[TASK] a-Y₂O₃/a-SiO₂ interface with a nearby oxygen vacancy, d = 4.3 Å from interface 1 into a-Y₂O₃, local coordination 3 × Y (remark: one site in one model; the same calculation in HSE06 missed its lab check): (+1/0) charge transition level above the VBM of amorphous Y₂O₃ = 4.08 eV